First-principles data

DFT-r2SCAN run on B4C4SmTh (P4/m) (remark: 4f moments left out) finished: total magnetic moment per atom = 0.00 μB per atom
r2SCAN+rVV10 run on As2Cl6O2 (P2_1/c) finished: total magnetic moment per atom = 0.00 μB per atom
r2SCAN+rVV10 run on BiCuHgS3 (Pc) finished: total magnetic moment per atom = 0.00 μB per atom
rev-vdW-DF2 run on MgGa2Sb2Te (P63/mmc) finished: total magnetic moment per atom = 0.00 μB per atom
DFT-PBEsol run on Cu2LiSi2 (I4/mmm) finished: total magnetic moment per atom = 0.00 μB per atom
DFT-r2SCAN run on KLiSe2Zn (I-4m2) finished: total magnetic moment per atom = 0.00 μB per atom
r2SCAN+rVV10 run on AcGaO (I4_1/amd) finished: total magnetic moment per atom = 0.00 μB per atom
r2SCAN+rVV10 run on I6InLiRb2 (Fm-3m) finished: total magnetic moment per atom = 0.00 μB per atom